DFT results

crystal; symmetry; theory; average nearest-neighbor distance at the 7-coordinate Mg site [Å]
monoclinic MgCrF5; C2/c; HSE; 2.136